Calculated properties

RPBE//rev-vdW-DF2 gives Mo(CH2CHCH2)Cp(CO)2 adsorbed on Mo(321) precovered with 10.8 H per nm² (1.67 nm² cell) (remark: the same calculation in rev-vdW-DF2 missed its lab check on clean surfaces; an adsorbate's ring lies on the surface, and has nearly left its metal) an energy of adsorption (negative = exothermic) of 0.74 eV.

rev-vdW-DF2 predicts that NH3 adsorbed on Ru(0001) precovered with 3.1 Me-amd per nm² (1.59 nm² cell, Me-amd: N,N'-dimethylacetamidinate) (remark: this method missed its lab check on clean surfaces) has an energy of adsorption (negative = exothermic) of -0.54 eV.

RPBE//rev-vdW-DF2 predicts that CH₃CH₂OH adsorbed on Ir(111) precovered with hexafluoroacetylacetonate at 1.9 per nm² (1.61 nm² cell, hfac: hexafluoroacetylacetonate) (remark: the same calculation in rev-vdW-DF2 missed its lab check on clean surfaces) has an energy of adsorption (negative = exothermic) of 0.43 eV.

HSE06-D3//r2SCAN+rVV10 gives W(CO)₆ on hydroxylated monoclinic HfO₂(001) with 7.6 bridging OH per nm² (coverage 0.95 per nm², intact) (remark: not checked against measurements) an adsorption energy, defined as E(adsorbate/surface) − E(surface) − E(free adsorbate) of -0.87 eV.

RPBE//rev-vdW-DF2 predicts that the Rh(C₂H₄)₂(acac) adsorbate on Rh(111) in the presence of 10.2 pre-adsorbed H atoms per nm² (1.57 nm² cell, acac: acetylacetonate) (remark: the same calculation in rev-vdW-DF2 missed its lab check on clean surfaces) has an energy of adsorption (negative = exothermic) of 0.84 eV.